First-principles data

Formula & Space group & Functional & Remark & Mean atomic volume [Å^3/atom] \\
\hline
Ag2FeSe2O6 & R-3m & DFT (PBEsol) & not the ground state & 13.0 \\